Computed values

Al2 In2 O1 S5 (No. 5)
functional: PBE0
calculated largest energy gap near the Fermi level: 2.449 eV
calculated energy of the lowest unoccupied state relative to the highest occupied state: 2.449 eV

ordered Si₀.₅Sn₀.₅ (No. 156), (11-20)-oriented surface, 4.2 Å film with H-terminated surfaces
functional: GGA-PBEsol
calculated smallest direct gap: 1.927 eV

CrB-type NbB
functional: MACE-MPA-0 (machine-learned potential)
ΔHf: -0.80 eV/atom

Pb4 S2 Se1 Te1 (No. 160), Se-site Br, 1 in every 4 substituted
functional: PET-OMat-S (machine-learned potential)
substitutional energy: -0.32 eV

ordered WS₁.₇₅Se₀.₂₅ (No. 156), neutral W vacancy (site 4 of 4), 48-atom supercell, referenced to the pure elements
functional: r²SCAN+rVV10
remark: doubtful: it includes the strain energy of another functional's geometry
defect formation energy: 6.50 eV

heazlewoodite (Ni₃S₂), (0001)-oriented surface, film 9.3 angstroms in thickness
functional: revPBE
surface energy σ: 1.16 J/m²

Mo3 S4 Se4 W1 (No. 156)
functional: optB88-vdW
calculated largest energy gap near the Fermi level: 0.473 eV
calculated energy of the lowest unoccupied state relative to the highest occupied state: 0.473 eV

RhWO2S2 (Cmmm), (010) surface, 4.0 Å film
functional: PET-MAD-S 1.6 (machine-learned potential)
surface energy σ: 1.68 J/m²

Co1 Fe4 (No. 87), (110)-oriented surface, film 13.3 angstroms in thickness
functional: GGA-PBEsol
E_vac − EF: 4.17 eV

Co2ZrSi2 (I4/mmm), (100) surface, 5.6 Å film
functional: WC
calculated bandgap energy: 0.00 eV

MgZn3O4 (Amm2), (010) surface, 7.9 Å film
functional: GGA-PBE
mean nearest-neighbour (NN) spacing: 1.908 angstrom
slab thickness between the outermost nuclei: 6.960 angstrom
smallest interatomic separation: 1.859 angstrom

Ga2 Nb1 Sc1, (110) slab, about 8 Å thick, with hafnium in place of the outermost niobium
functional: WC
N(E) within ~0.2 eV of EF: 0.780 states/eV per atom

ordered Ti₀.₆Zr₀.₄N (No. 12)
functional: GGA-PBEsol
mean nearest-neighbour (NN) distance of zirconium for a coordination number of 6: 2.207 angstrom

NbTaS3Se (Pm)
functional: PET-MAD-S 1.6 (machine-learned potential)
remark: doubtful: it includes the strain energy of another functional's geometry
ΔHf: -1.14 eV/atom

F4 K1 Y1 (No. 166)
functional: GGA-PBEsol
a-axis length: 3.960 angstrom
cell parameter along the c axis: 20.73 angstrom
mass per unit volume: 3.608 g cm⁻³
mean nearest-neighbour (NN) spacing: 2.286 angstrom
smallest interatomic separation: 2.137 angstrom
experiment: F4 K1 Y1 (phase not stated): density = 3.6 g/cm³

C1 N2 Zr3 (No. 139)
functional: WC
N(E) within ~0.4 eV of EF: 0.253 states/eV per atom

ordered In₀.₅Al₀.₅N (No. 122), In-site Zr, 1 in every 8 substituted
functional: r²SCAN
a-axis length: 4.723 angstrom
cell parameter along the c axis: 9.206 angstrom
doped-site bond distance d_avg, averaged over the 4 nearest neighbours: 2.094 angstrom
change in cell volume per atom: 0.916 %

S6 Se1 Sn4 Te1 (No. 6)
functional: PET-OMAD-S+D3(BJ) (machine-learned potential)
polycrystalline shear modulus in the Voigt-Reuss-Hill approximation: 20.42 GPa
isotropic Young's modulus in the Voigt–Reuss–Hill (VRH) scheme: 51.88 GPa
maximum zone-centre phonon frequency ω_max of the modelled cell: 312.8 cm-1
mixing enthalpy with respect to P21/m Sn₂S₃Se and P21/m Sn₂S₃Te: 3.613 meV/atom
ν_VRH: 0.270

Nb1 Si8 V2 W1 (No. 47), vanadium-site Mn, 1 in every 4 substituted
functional: GGA-PBE
a-axis length: 3.186 angstrom
lattice constant b: 6.403 angstrom
cell parameter along the c axis: 7.868 angstrom
doped-site bond distance d_avg, averaged over the 10 nearest neighbours: 2.565 angstrom
change in cell volume per atom: -1.231 %

LiMg2Sn (Cm), (010) surface, 6.5 Å film
functional: LDA
mean nearest-neighbour (NN) spacing: 2.914 angstrom
slab thickness between the outermost nuclei: 4.869 angstrom
smallest interatomic separation: 2.854 angstrom

Cd1 Hg1 S4 Zn2 (No. 156)
functional: PBE+D3(BJ)
calculated largest energy gap near the Fermi level: 0.749 eV
calculated energy of the lowest unoccupied state relative to the highest occupied state: 0.749 eV

I1 In1 P1 Ta1 (No. 156)
functional: LDA
N(E) within ~0.2 eV of EF: 0.570 states/eV per atom
mean Fermi speed: 2.607 10⁵ m/s

CuPt-ordered In₀.₅Ga₀.₅Sb, (11-20)-oriented surface, film 6.6 angstroms in thickness
functional: LDA
N(E) within ~0.2 eV of EF: 0.093 states/eV per atom

hcp Ag, neutral C at an interstitial site, 36-atom host supercell
functional: r²SCAN
N(E) within ~0.4 eV of EF: 0.260 states/eV per atom